1. Be4B6O12S [I-43m]: DD-r2SCANH DD-r²SCANH direct–fundamental gap difference Eg,dir − Eg 0.00 eV
2. SiC [#166], temperature: 300: Boltzmann equation in r2SCAN lattice thermal conductivity (κxx + κyy + κzz)/3 at 300 K (r2SCAN, BTE) 30.70 W/mK, worst-direction phonon thermal conductivity kph at 300 K (Boltzmann transport, r2SCAN) 21.93 W/mK, lattice thermal conductivity anisotropy ratio κ_max/κ_min at 300 K (BTE, r2SCAN) 2.20, mean fractional phonon linewidth at T = 300 K from r²SCAN Boltzmann transport calculations 2.25 %, off-diagonal fraction κOD/κL at 300 K (BTE, r2SCAN) 0.46 %; vs measured: SiC (6H, P63mc): thermal conductivity = 5 W/(cm K)